Computed values

When TiVRu4Ni2 (Cmmm) is calculated with optB86b-vdW (remark: doubtful: it includes the strain energy of another functional's geometry), the energy of mixing from VRu2Ni and TiRu2Ni in the P4/mmm structure is -2.657 meV/atom.
When Ti3VRu8Ni4 (I4/mmm) is calculated with optB86b-vdW (remark: doubtful: it includes the strain energy of another functional's geometry), the energy of mixing from VRu2Ni and TiRu2Ni in the P4/mmm structure is -1.730 meV/atom.